When Pt5SiAs [P4/mmm] is calculated with DFT (PBEsol), the energy of formation is -0.3 eV/atom.